DFT results

We ran RPA@r2SCAN on Ta2Mn2NbNi (space group C2/m) and found that its mixing enthalpy with respect to R-3m Ta2Nb3Ni and R-3m Ta2Mn3Ni is 27.61 meV/atom.